Computed values

- CaMoF6 (Fm-3m): HSE06 hybrid DFT net magnetic moment μ 0.0 μB per atom
- rhombohedral CoNiO3 (No. 148): spin-polarised G0W0@HSE06 separation between the conduction band edge and the lowest unoccupied d level in G₀W₀ starting from HSE06 0.00 eV
- trigonal MnSb2Ta (No. 164): PBE with spin-orbit coupling in second variation magnetocrystalline anisotropy energy density K calculated with PBE -5.48 MJ/m³, magnetocrystalline anisotropy energy per magnetic atom (PBE) -2.987 meV, PBE orbital magnetic moment of the most magnetic atom 0.095 Bohr magnetons
- PbSn3O8 (Cmmm): DD-r2SCANH with spin-orbit coupling Eg^dir − Eg (DD-r2SCANH) 0.00 eV
- NaLa3CdO6 (R-3c): r2SCANh E_f -2.9 eV per atom
- Fe5F14 (P-1): r2SCAN+U atomic volume 13 Å³/atom
- orthorhombic As3SbTa4 (No. 25): r2SCAN meta-GGA E_f -0.4 eV per atom
- Ca2Mn3O8 (R-3m): r2SCAN meta-GGA ρ_calc 4.12 g cm⁻³, decomposition energy (negative if stable) 40 meV/atom, cohesive energy 5.30 eV per atom
- V5Si3O (P63/mcm): DFT (PBE) ρ_calc 5.45 g cm⁻³, decomposition energy (negative if stable) 77 meV/atom, cohesive energy 5.71 eV per atom, N(EF) 0.75 per eV per atom
- LiFeCl4 (P-42c): r2SCAN+rVV10 largest altermagnetic splitting between spin-up and spin-down bands 0.30 eV, average altermagnetic spin splitting 0.059 eV, energy gain of the most stable altermagnetic configuration over the lowest non-altermagnetic one 1.2 meV per magnetic atom
- tetragonal GaGe2Y2 (No. 127): r2SCAN meta-GGA atomic volume 22 Å³/atom
- orthorhombic KO6OsSrTi (No. 70), transition: Néel: r2SCAN+U fit to orders Néel temperature in the mean-field approximation from a fit to the energies of magnetic configurations 397 K, Curie–Weiss temperature ΘCW from exchange parameters fitted to magnetic orderings -1078 K, magnon bandwidth W from a fit to the energies of magnetic configurations 104 meV
- monoclinic B3CaGe (No. 10): DFT (PBE) incompressibility 101 GPa
- cubic Al4MgMo (No. 216): r2SCAN meta-GGA atomic volume 16 Å³/atom
- NaBa4Bi3O12 (Im-3m): r2SCAN meta-GGA reaction energy for O2 evolution 1.61 eV per molecule, mass of O2 liberated in step 1 per unit mass of starting material 1.3 %
- rhombohedral AlLu3O6 (No. 148): r2SCANh E_f -3.7 eV per atom